Simulation summary

r²SCAN run on SrAl3Ge3 [R-3] finished: volume = 24.4 Å³/atom
r²SCAN run on PdGa8 [I4/mmm] finished: volume = 17.7 Å³/atom
r²SCAN+U run on Sc4Np4O11 [Pm] finished: volume = 13.7 Å³/atom
r²SCAN+U+rVV10 run on SrAg2NiCl8 [P2/m] finished: volume = 23.9 Å³/atom